orthorhombic Pd3Bi in Pmma, no. 51
functional: RPBE
H adsorption energy (RPBE): -0.42 eV

monoclinic Ti3O4F in C2/m, no. 12, (111) surface
functional: RPBE
H adsorption energy (RPBE): -0.446 eV

cubic Li2InBi in Fm-3m, no. 225, (111) surface
functional: RPBE
H adsorption energy (RPBE): 0.46 eV
E_ads of OH (RPBE): -0.85 eV
ΔE(*H) − ΔE(*OH) (GGA-RPBE): 1.31 eV

trigonal NaMg3Al8 in P3m1, no. 156, (0001) surface
functional: RPBE
H adsorption energy (RPBE): 0.07 eV

monoclinic Pd5Ge in C2/m, no. 12
functional: RPBE
H adsorption energy (RPBE): -0.40 eV

tetragonal NdCu2Zn9 in I41/amd, no. 141, (110) surface, slab: large
functional: RPBE
H adsorption energy (RPBE): -0.119 eV

V5Se4S4 in C2/m, (110) surface, slab: large
functional: RPBE
H adsorption energy (RPBE): 0.28 eV

Gd2Al3 in Fdd2, (331) surface
functional: RPBE
H adsorption energy (RPBE): -0.79 eV
E_ads of OH (RPBE): -2.18 eV
ΔE(*H) − ΔE(*OH) (GGA-RPBE): 1.39 eV

cubic Laves phase CaNi2, (111) surface
functional: RPBE
H adsorption energy (RPBE): -0.767 eV

hexagonal MnN (manganese mononitride) in P63/mmc, no. 194, (10-10) surface
functional: RPBE
H adsorption energy (RPBE): -0.25 eV

stannite Cu2HgSnSe4 in I-42m, no. 121, (001) surface
functional: RPBE
H adsorption energy (RPBE): 0.77 eV
E_ads of OH (RPBE): 1.50 eV
ΔE(*H) − ΔE(*OH) (GGA-RPBE): -0.72 eV

tetragonal Pd2AuH2 in I4/mmm, no. 139, (103) surface
functional: RPBE
H adsorption energy (RPBE): 0.05 eV

Li3Cu2O4 in C2/m, (201) surface
functional: RPBE
remark: relaxed again to a volume 22% larger than its try's
H adsorption energy (RPBE): -0.83 eV
E_ads of CH3 (RPBE): 0.58 eV
ΔE(*H) − ΔE(*CH3) (GGA-RPBE): -1.41 eV

tetrataenite (FeNi), (101) surface
functional: RPBE
H adsorption energy (RPBE): -0.481 eV

tetragonal HfAs2 (hafnium diarsenide) in P4/nmm, no. 129, (001) surface
functional: RPBE
H adsorption energy (RPBE): -0.34 eV
E_ads of CO (RPBE): -0.50 eV
ΔE(*H) − ΔE(*CO) (GGA-RPBE): 0.16 eV

hexagonal CeCu2Zn3 in P6/mmm, no. 191, (10-10) surface
functional: RPBE
H adsorption energy (RPBE): -0.492 eV
E_ads of CO (RPBE): -1.36 eV
ΔE(*H) − ΔE(*CO) (GGA-RPBE): 0.87 eV

In5Se in C2/m
functional: RPBE
remark: relaxed again to a c axis 7% longer than its try's
H adsorption energy (RPBE): 0.41 eV
ΔE(*H) − ΔE(*OH) (GGA-RPBE): 0.33 eV

orthorhombic Fe2Co3Al in Cmmm, no. 65, (010) surface
functional: RPBE
H adsorption energy (RPBE): -0.47 eV

Sr2CuZn2 in C2/m, (20-1) surface
functional: RPBE
remark: relaxed again to a volume 10% larger than its try's
H adsorption energy (RPBE): -0.26 eV

η-manganese(II) nitride in I4/mmm, no. 139, (001) surface
functional: RPBE
H adsorption energy (RPBE): 0.47 eV

tetragonal Pt4Si in P4/nmm, no. 129, (113) surface
functional: RPBE
H adsorption energy (RPBE): -0.494 eV
E_ads of CO (RPBE): -1.64 eV
ΔE(*H) − ΔE(*CO) (GGA-RPBE): 1.15 eV

tetragonal PuNi2Si2 in I4/mmm, no. 139, (103) surface
functional: RPBE
H adsorption energy (RPBE): -0.31 eV
E_ads of CO (RPBE): -1.233 eV
ΔE(*H) − ΔE(*CO) (GGA-RPBE): 0.92 eV

In5Te in Cm
functional: RPBE
H adsorption energy (RPBE): 0.67 eV
E_ads of OH (RPBE): 0.22 eV

cubic Y3InO in Pm-3m, no. 221, (100) surface
functional: RPBE
H adsorption energy (RPBE): -0.79 eV

triclinic Ag2Al13 in P-1, no. 2, (-113) surface
functional: RPBE
H adsorption energy (RPBE): 0.27 eV

La3Te2S in P-3m1, (10-12) surface
functional: RPBE
H adsorption energy (RPBE): -0.18 eV
E_ads of OH (RPBE): -1.43 eV
ΔE(*H) − ΔE(*OH) (GGA-RPBE): 1.26 eV

tetragonal Pd4S (tetrapalladium sulfide) in P-421c, no. 114
functional: RPBE
H adsorption energy (RPBE): -0.38 eV

orthorhombic Sc4O in Cmce, no. 64, (041) surface
functional: RPBE
H adsorption energy (RPBE): -1.09 eV

Nb4InC2 in Cmcm
functional: RPBE
H adsorption energy (RPBE): -0.93 eV

Ba2Pd3P3 in Immm, (116) surface
functional: RPBE
H adsorption energy (RPBE): -0.22 eV

trigonal Co2Si3 in P-3m1, no. 164, (0001) surface
functional: RPBE
H adsorption energy (RPBE): -0.39 eV
E_ads of CO (RPBE): -0.89 eV
ΔE(*H) − ΔE(*CO) (GGA-RPBE): 0.50 eV

rhombohedral Cu3Pd13S7 in R3m, no. 160
functional: RPBE
H adsorption energy (RPBE): -0.22 eV
E_ads of OOH (RPBE): 3.351 eV
ΔE(*H) − ΔE(*OOH) (GGA-RPBE): -3.58 eV